Relaxed structures from a DFT study of In on Ge's site at the 30° Shockley partial in Ge (Fd-3m)

They can include metastable forms and reference structures, such as a clean host or a free molecule. Learned potentials proposed many of the starting structures, and made any amorphous part.

The defect in the dipole's cell (Ge575In, charge +1), relaxed in r2SCAN:
576
Lattice="21.4749 -19.7064 0.976 20.3655 19.7064 -0.8394 0 0 16.0607" pbc="T T T"
Ge 12.518 9.405 -0.332
Ge 28.77 10.255 -0.286
Ge 17.221 6.146 -0.167
Ge 26.492 6.966 -0.196
Ge 19.522 9.42 -0.155
Ge 26.469 9.418 -0.206
Ge 14.852 10.234 -0.216
Ge 21.841 10.235 -0.153
Ge 14.876 12.707 -0.195
Ge 24.165 13.517 -0.151
Ge 21.941 2.863 -0.059
Ge 17.276 3.686 -0.098
Ge 24.244 3.687 -0.087
Ge 24.186 6.144 -0.144
Ge 19.542 6.959 -0.141
Ge 21.851 12.696 -0.12
Ge 17.218 13.515 -0.126
Ge 24.207 15.975 -0.079
Ge 17.307 15.977 -0.03
Ge 19.636 16.809 -0.018
Ge 19.745 -0.414 0.083
Ge 15.197 0.404 0.07
Ge 22.045 0.405 0.059
Ge 12.932 -0.428 0.15
Ge 12.968 -2.899 0.283
Ge 26.864 -2.865 0.272
Ge 29.334 -6.941 0.419
Ge 10.746 -6.3 0.457
Ge 31.67 -6.083 0.516
Ge 10.739 -3.893 0.453
Ge 31.654 -3.578 0.471
Ge 8.409 -7.019 0.578
Ge 6.142 -2.891 0.695
Ge 34.041 -2.835 0.873
Ge 6.206 -0.406 0.871
Ge 3.948 0.433 0.974
Ge 41.301 -0.423 1.114
Ge 39.016 0.419 1.179
Ge 4.235 2.891 1.204
Ge 34.269 -0.386 1.347
Ge 6.603 3.693 1.278
Ge 6.65 6.161 1.368
Ge 34.564 3.773 1.502
Ge 34.585 6.211 1.545
Ge 8.999 6.945 1.578
Ge 11.349 10.271 1.637
Ge 32.259 2.999 1.716
Ge 13.712 6.131 1.747
Ge 29.958 7.013 1.67
Ge 29.942 9.452 1.692
Ge 9.599 -0.651 1.788
Ge 11.434 2.811 1.75
Ge 13.755 3.666 1.831
Ge 27.662 6.167 1.803
Ge 16.038 6.958 1.825
Ge 16.027 9.424 1.804
Ge 25.31 10.232 1.81
Ge 25.311 12.683 1.837
Ge 18.455 2.864 1.933
Ge 25.416 2.871 1.922
Ge 20.768 3.681 1.936
Ge 27.706 3.715 1.86
Ge 20.709 6.14 1.876
Ge 23.022 6.957 1.864
Ge 22.999 9.413 1.851
Ge 18.355 10.236 1.851
Ge 18.373 12.7 1.885
Ge 20.699 13.518 1.897
Ge 30.093 -0.392 2.007
Ge 25.552 0.413 2.012
Ge 20.764 15.979 1.983
Ge 23.082 16.81 1.954
Ge 16.284 -0.42 2.13
Ge 23.251 -0.413 2.057
Ge 11.747 0.385 2.132
Ge 18.584 0.408 2.087
Ge 18.77 -16.814 2.201
Ge 21.09 -15.983 2.175
Ge 21.059 -3.686 2.212
Ge 16.418 -2.877 2.222
Ge 23.367 -2.869 2.218
Ge 21.144 -13.523 2.253
Ge 16.528 -12.686 2.311
Ge 23.469 -12.704 2.266
Ge 16.527 -10.235 2.336
Ge 23.487 -10.241 2.298
Ge 18.839 -9.418 2.296
Ge 25.815 -9.427 2.343
Ge 18.815 -6.962 2.281
Ge 25.803 -6.961 2.321
Ge 14.172 -6.164 2.346
Ge 21.128 -6.145 2.269
Ge 14.125 -3.709 2.289
Ge 28.085 -3.673 2.313
Ge 28.133 -6.141 2.4
Ge 9.582 -3.007 2.428
Ge 30.411 -2.821 2.406
Ge 32.244 0.642 2.355
Ge 30.495 -10.274 2.508
Ge 11.896 -9.459 2.456
Ge 11.881 -7.02 2.477
Ge 32.84 -6.946 2.564
Ge 7.254 -6.215 2.605
Ge 7.279 -3.776 2.648
Ge 35.19 -6.163 2.779
Ge 7.58 0.381 2.797
Ge 35.236 -3.693 2.87
Ge 37.609 -2.897 2.946
Ge 2.836 -0.423 2.975
Ge 0.55 0.42 3.041
Ge 37.895 -0.438 3.176
Ge 35.634 0.397 3.279
Ge 7.802 2.828 3.268
Ge 35.699 2.884 3.455
Ge 10.176 6.084 3.622
Ge 33.43 7.013 3.571
Ge 10.173 3.588 3.683
Ge 31.101 3.885 3.691
Ge 31.092 6.292 3.69
Ge 12.511 6.939 3.723
Ge 12.512 9.426 3.677
Ge 28.787 10.239 3.73
Ge 17.215 6.14 3.849
Ge 26.5 6.98 3.816
Ge 26.473 9.43 3.809
Ge 14.849 10.242 3.799
Ge 14.868 12.716 3.83
Ge 14.95 2.848 3.88
Ge 28.868 2.895 3.859
Ge 17.27 3.678 3.92
Ge 24.249 3.687 3.926
Ge 24.195 6.145 3.869
Ge 19.538 6.955 3.876
Ge 19.523 9.417 3.859
Ge 21.842 10.235 3.861
Ge 21.859 12.696 3.892
Ge 17.209 13.519 3.894
Ge 24.177 13.517 3.862
Ge 24.236 15.977 3.929
Ge 28.908 0.422 3.987
Ge 21.946 2.867 3.954
Ge 17.266 15.983 3.985
Ge 19.605 16.809 3.997
Ge 19.79 -0.411 4.084
Ge 26.641 -0.411 4.071
Ge 15.074 0.397 4.119
Ge 22.088 0.41 4.06
Ge 22.224 -16.814 4.178
Ge 17.635 -15.98 4.23
Ge 24.562 -15.983 4.195
Ge 17.586 -3.694 4.232
Ge 24.558 -3.69 4.242
Ge 19.884 -2.869 4.204
Ge 12.765 -0.454 4.229
Ge 17.674 -13.521 4.3
Ge 24.624 -13.52 4.278
Ge 19.989 -12.701 4.269
Ge 26.963 -12.709 4.341
Ge 19.998 -10.24 4.3
Ge 22.317 -9.424 4.302
Ge 15.345 -6.97 4.342
Ge 22.296 -6.963 4.286
Ge 24.618 -6.151 4.314
Ge 17.651 -6.15 4.29
Ge 12.97 -2.902 4.306
Ge 26.875 -2.862 4.28
Ge 13.067 -10.261 4.434
Ge 26.99 -10.238 4.366
Ge 15.368 -9.422 4.353
Ge 29.337 -6.941 4.437
Ge 29.33 -9.426 4.487
Ge 10.699 -6.171 4.481
Ge 31.678 -6.093 4.538
Ge 10.681 -3.708 4.487
Ge 31.685 -3.598 4.465
Ge 8.405 -7.019 4.596
Ge 6.191 -2.922 4.7
Ge 6.405 -0.455 4.817
Ge 34.076 -2.861 4.883
Ge 4.103 0.413 4.938
Ge 32.309 0.635 4.925
Ge 41.229 -0.424 5.171
Ge 4.259 2.882 5.207
Ge 34.447 -0.427 5.261
Ge 38.939 0.415 5.25
Ge 6.618 3.685 5.274
Ge 6.66 6.155 5.372
Ge 34.586 3.774 5.481
Ge 32.29 2.988 5.6
Ge 34.593 6.212 5.553
Ge 9.004 6.943 5.588
Ge 29.954 7.017 5.738
Ge 29.942 9.455 5.734
Ge 11.347 10.273 5.656
Ge 11.402 2.794 5.779
Ge 13.738 3.646 5.846
Ge 13.702 6.116 5.758
Ge 27.656 6.171 5.817
Ge 16.03 6.95 5.84
Ge 16.024 9.418 5.816
Ge 25.309 10.228 5.829
Ge 30.259 -0.366 5.916
Ge 18.46 2.865 5.946
Ge 25.41 2.872 5.942
Ge 27.699 3.719 5.856
Ge 20.712 6.141 5.89
Ge 23.024 6.956 5.876
Ge 22.998 9.413 5.865
Ge 18.355 10.231 5.862
Ge 18.377 12.694 5.895
Ge 25.306 12.679 5.86
Ge 20.703 13.516 5.906
Ge 20.771 3.683 5.951
Ge 20.774 15.977 5.977
Ge 23.094 16.811 5.952
Ge 16.323 -0.421 6.097
Ge 23.221 -0.413 6.101
Ge 18.613 0.409 6.071
Ge 25.512 0.414 6.074
Ge 18.755 -16.817 6.224
Ge 21.078 -15.982 6.197
Ge 21.056 -3.688 6.221
Ge 16.423 -2.878 6.233
Ge 23.362 -2.871 6.222
Ge 21.137 -13.521 6.272
Ge 16.532 -12.683 6.32
Ge 23.463 -12.699 6.285
Ge 23.486 -10.235 6.315
Ge 18.84 -9.418 6.313
Ge 18.813 -6.962 6.301
Ge 25.811 -6.953 6.337
Ge 21.126 -6.147 6.288
Ge 14.131 -3.712 6.311
Ge 28.102 -3.655 6.324
Ge 11.574 0.359 6.253
Ge 16.528 -10.232 6.35
Ge 11.896 -9.46 6.444
Ge 25.817 -9.421 6.362
Ge 11.885 -7.023 6.441
Ge 14.178 -6.167 6.355
Ge 28.143 -6.129 6.415
Ge 30.443 -2.804 6.38
Ge 30.495 -10.276 6.524
Ge 32.833 -6.943 6.598
Ge 7.246 -6.221 6.627
Ge 9.55 -2.997 6.578
Ge 7.255 -3.783 6.699
Ge 35.18 -6.158 6.811
Ge 35.218 -3.687 6.922
Ge 2.905 -0.421 6.929
Ge 7.393 0.418 6.92
Ge 37.583 -2.888 6.976
Ge 0.617 0.421 7.007
Ge 37.74 -0.417 7.244
Ge 9.529 -0.644 7.251
Ge 7.765 2.849 7.302
Ge 35.434 0.444 7.368
Ge 35.654 2.913 7.48
Ge 10.166 6.085 7.64
Ge 33.433 7.015 7.582
Ge 10.153 3.592 7.704
Ge 31.159 3.699 7.693
Ge 31.14 6.162 7.697
Ge 12.509 6.924 7.732
Ge 12.52 9.401 7.679
Ge 28.771 10.254 7.746
Ge 26.493 6.965 7.835
Ge 26.47 9.417 7.826
Ge 14.851 10.236 7.811
Ge 14.874 12.709 7.845
Ge 29.059 0.478 7.925
Ge 14.962 2.853 7.892
Ge 28.859 2.915 7.855
Ge 17.276 3.686 7.933
Ge 24.245 3.687 7.944
Ge 17.22 6.146 7.863
Ge 24.186 6.144 7.887
Ge 19.542 6.959 7.89
Ge 19.521 9.42 7.876
Ge 21.841 10.235 7.877
Ge 21.85 12.696 7.91
Ge 17.217 13.516 7.9
Ge 24.165 13.517 7.879
Ge 26.76 -0.406 8.048
Ge 21.941 2.863 7.972
Ge 17.305 15.979 7.976
Ge 24.207 15.975 7.95
Ge 19.636 16.809 7.995
Ge 19.745 -0.414 8.114
Ge 15.198 0.404 8.101
Ge 22.045 0.405 8.09
Ge 22.239 -16.814 8.183
Ge 17.612 -15.984 8.25
Ge 24.575 -15.986 8.198
Ge 17.585 -3.691 8.249
Ge 24.549 -3.684 8.242
Ge 19.888 -2.871 8.221
Ge 12.932 -0.427 8.181
Ge 17.663 -13.523 8.317
Ge 24.63 -13.523 8.286
Ge 19.981 -12.704 8.287
Ge 19.997 -10.242 8.316
Ge 22.317 -9.424 8.319
Ge 22.303 -6.962 8.301
Ge 17.642 -6.149 8.307
Ge 24.625 -6.146 8.329
Ge 12.968 -2.899 8.316
Ge 26.862 -2.864 8.279
Ge 26.969 -12.718 8.35
Ge 13.051 -10.244 8.448
Ge 26.992 -10.244 8.38
Ge 15.363 -9.427 8.369
Ge 15.335 -6.975 8.361
Ge 29.328 -9.429 8.504
Ge 29.333 -6.943 8.456
Ge 10.746 -6.3 8.488
Ge 10.739 -3.893 8.486
Ge 31.642 -3.577 8.476
Ge 8.409 -7.02 8.609
Ge 31.666 -6.083 8.57
Ge 6.142 -2.891 8.725
Ge 34.032 -2.844 8.935
Ge 6.206 -0.406 8.901
Ge 3.948 0.432 9.003
Ge 41.299 -0.425 9.138
Ge 39.013 0.419 9.206
Ge 4.234 2.889 9.234
Ge 6.602 3.69 9.308
Ge 34.261 -0.392 9.391
Ge 6.649 6.157 9.398
Ge 34.561 3.773 9.528
Ge 34.584 6.211 9.572
Ge 8.997 6.941 9.607
Ge 29.959 7.01 9.702
Ge 29.943 9.45 9.723
Ge 11.359 10.243 9.652
Ge 9.598 -0.651 9.82
Ge 11.433 2.812 9.78
Ge 32.26 2.989 9.752
Ge 13.71 6.134 9.773
Ge 27.665 6.159 9.831
Ge 16.024 9.424 9.834
Ge 25.31 10.23 9.842
Ge 13.754 3.669 9.859
Ge 27.713 3.704 9.886
Ge 20.709 6.14 9.907
Ge 16.037 6.959 9.854
Ge 23.023 6.956 9.896
Ge 22.999 9.413 9.882
Ge 18.353 10.238 9.879
Ge 18.371 12.703 9.914
Ge 25.311 12.682 9.868
Ge 20.697 13.519 9.925
Ge 30.067 -0.36 10.002
Ge 25.556 0.412 10.043
Ge 18.456 2.864 9.964
Ge 25.418 2.869 9.95
Ge 20.769 3.681 9.968
Ge 20.757 15.98 10.006
Ge 23.077 16.81 9.98
Ge 23.255 -0.414 10.086
Ge 18.586 0.408 10.119
Ge 18.769 -16.814 10.228
Ge 21.089 -15.985 10.203
Ge 21.069 -3.686 10.238
Ge 23.382 -2.871 10.241
Ge 16.285 -0.419 10.162
Ge 11.747 0.386 10.162
Ge 21.143 -13.524 10.283
Ge 16.527 -12.687 10.341
Ge 23.467 -12.706 10.296
Ge 23.486 -10.242 10.328
Ge 18.84 -9.418 10.326
Ge 18.817 -6.961 10.311
Ge 21.13 -6.145 10.3
Ge 14.127 -3.709 10.32
Ge 28.063 -3.666 10.31
Ge 16.42 -2.876 10.255
Ge 30.339 -2.762 10.348
Ge 16.528 -10.235 10.366
Ge 25.813 -9.428 10.375
Ge 25.81 -6.961 10.354
Ge 14.173 -6.164 10.377
Ge 28.138 -6.138 10.439
Ge 32.234 0.631 10.396
Ge 30.495 -10.281 10.541
Ge 11.897 -9.46 10.487
Ge 11.881 -7.02 10.508
Ge 9.581 -3.007 10.46
Ge 32.843 -6.991 10.604
Ge 7.253 -6.215 10.636
Ge 7.276 -3.776 10.68
Ge 35.184 -6.159 10.818
Ge 7.578 0.38 10.827
Ge 35.276 -3.685 10.925
Ge 37.635 -2.899 10.958
Ge 2.833 -0.423 11.003
Ge 0.547 0.416 11.069
Ge 37.898 -0.438 11.203
Ge 35.645 0.421 11.304
Ge 7.801 2.827 11.299
Ge 35.706 2.899 11.478
Ge 33.431 7.012 11.601
Ge 10.171 3.587 11.713
Ge 31.104 3.879 11.726
Ge 10.175 6.083 11.652
Ge 31.094 6.287 11.722
Ge 12.512 9.419 11.708
Ge 12.511 6.936 11.754
Ge 26.504 6.971 11.846
Ge 26.475 9.424 11.839
Ge 14.848 10.24 11.83
Ge 28.787 10.238 11.76
Ge 14.947 2.854 11.911
Ge 28.87 2.891 11.893
Ge 17.214 6.141 11.879
Ge 24.197 6.143 11.9
Ge 19.536 6.957 11.906
Ge 19.52 9.419 11.889
Ge 21.84 10.236 11.892
Ge 14.87 12.714 11.86
Ge 21.857 12.698 11.922
Ge 17.209 13.521 11.925
Ge 24.175 13.517 11.892
Ge 28.916 0.42 12.023
Ge 21.949 2.865 11.985
Ge 17.27 3.679 11.95
Ge 24.254 3.684 11.957
Ge 17.272 15.985 12.014
Ge 24.228 15.978 11.96
Ge 19.608 16.807 12.027
Ge 19.794 -0.411 12.115
Ge 26.648 -0.412 12.103
Ge 15.073 0.401 12.15
Ge 22.094 0.407 12.092
Ge 22.22 -16.818 12.206
Ge 24.557 -15.99 12.224
Ge 19.896 -2.869 12.234
Ge 17.641 -15.974 12.258
Ge 17.678 -13.517 12.33
Ge 24.618 -13.53 12.308
Ge 19.991 -12.698 12.299
Ge 20 -10.238 12.331
Ge 22.319 -9.423 12.333
Ge 22.3 -6.962 12.317
Ge 17.653 -6.15 12.32
Ge 24.622 -6.149 12.345
Ge 17.594 -3.693 12.262
Ge 24.568 -3.688 12.274
Ge 12.97 -2.901 12.337
Ge 26.886 -2.863 12.309
Ge 12.765 -0.453 12.259
Ge 26.953 -12.724 12.371
Ge 26.979 -10.259 12.396
Ge 15.369 -9.422 12.383
Ge 15.347 -6.97 12.372
In 31.716 -3.575 12.442
Ge 13.069 -10.263 12.463
Ge 29.309 -9.451 12.518
Ge 29.343 -6.98 12.469
Ge 10.699 -6.171 12.512
Ge 10.681 -3.708 12.517
Ge 8.405 -7.019 12.626
Ge 31.678 -6.181 12.571
Ge 6.186 -2.922 12.731
Ge 6.403 -0.455 12.848
Ge 34.179 -2.815 12.947
Ge 4.1 0.411 12.968
Ge 32.321 0.608 12.972
Ge 41.23 -0.426 13.201
Ge 4.257 2.879 13.238
Ge 34.498 -0.397 13.3
Ge 38.941 0.415 13.28
Ge 6.616 3.682 13.305
Ge 6.658 6.151 13.403
Ge 34.586 3.772 13.512
Ge 32.293 2.97 13.631
Ge 34.593 6.21 13.583
Ge 9.002 6.939 13.62
Ge 11.354 10.25 13.702
Ge 11.401 2.795 13.81
Ge 13.699 6.122 13.794
Ge 29.954 7.016 13.767
Ge 16.023 9.417 13.847
Ge 29.942 9.454 13.764
Ge 13.736 3.651 13.879
Ge 27.705 3.71 13.896
Ge 20.712 6.141 13.919
Ge 27.658 6.164 13.852
Ge 16.03 6.95 13.871
Ge 23.025 6.956 13.906
Ge 22.998 9.412 13.895
Ge 18.353 10.232 13.894
Ge 25.309 10.227 13.857
Ge 18.377 12.696 13.925
Ge 25.305 12.678 13.889
Ge 20.703 13.517 13.938
Ge 30.253 -0.371 13.972
Ge 18.461 2.865 13.976
Ge 25.414 2.87 13.975
Ge 20.772 3.682 13.98
Ge 20.766 15.978 14.015
Ge 23.088 16.811 13.986
Ge 16.323 -0.42 14.127
Ge 23.227 -0.415 14.135
Ge 18.614 0.409 14.1
Ge 25.519 0.412 14.107
Ge 21.079 -15.983 14.227
Ge 18.756 -16.816 14.254
Ge 21.138 -13.522 14.303
Ge 23.463 -12.7 14.315
Ge 23.486 -10.236 14.346
Ge 18.841 -9.418 14.343
Ge 18.815 -6.961 14.331
Ge 21.128 -6.146 14.318
Ge 14.133 -3.712 14.34
Ge 21.065 -3.687 14.255
Ge 16.425 -2.877 14.261
Ge 23.376 -2.872 14.259
Ge 11.574 0.36 14.283
Ge 16.533 -12.684 14.35
Ge 16.529 -10.232 14.381
Ge 25.816 -9.422 14.39
Ge 25.817 -6.953 14.367
Ge 14.179 -6.167 14.385
Ge 28.149 -6.126 14.437
Ge 28.09 -3.647 14.378
Ge 11.897 -9.463 14.474
Ge 11.885 -7.025 14.471
Ge 30.396 -2.788 14.487
Ge 30.495 -10.283 14.553
Ge 32.837 -6.983 14.617
Ge 9.548 -2.996 14.607
Ge 7.245 -6.22 14.657
Ge 7.253 -3.783 14.729
Ge 35.176 -6.159 14.836
Ge 35.272 -3.684 14.95
Ge 37.615 -2.891 15.028
Ge 2.903 -0.421 14.961
Ge 0.615 0.42 15.039
Ge 7.392 0.418 14.951
Ge 9.529 -0.644 15.281
Ge 37.752 -0.416 15.279
Ge 7.765 2.849 15.333
Ge 35.457 0.471 15.401
Ge 35.665 2.93 15.516
Ge 33.434 7.012 15.613
Ge 10.153 3.592 15.737
Ge 31.158 3.698 15.718
Ge 10.166 6.085 15.673
Ge 31.14 6.162 15.727
Ge 12.508 6.927 15.777
Ge 14.962 2.853 15.922
Ge 28.861 2.91 15.908
Ge 29.07 0.467 15.979
Ge 26.767 -0.408 16.087
Ge 22.238 -16.814 16.214
Ge 24.574 -15.986 16.228
Ge 17.621 -15.976 16.282
Ge 17.668 -13.518 16.348
Ge 24.63 -13.523 16.316
Ge 19.985 -12.7 16.318
Ge 19.999 -10.24 16.347
Ge 22.318 -9.422 16.349
Ge 22.303 -6.961 16.332
Ge 17.642 -6.149 16.337
Ge 17.585 -3.691 16.278
Ge 24.549 -3.683 16.296
Ge 19.888 -2.871 16.25
Ge 26.969 -12.717 16.38
Ge 26.992 -10.244 16.408
Ge 15.363 -9.428 16.399
Ge 15.335 -6.975 16.391
Ge 24.624 -6.145 16.357
Ge 13.052 -10.246 16.479
Ge 29.329 -9.427 16.53
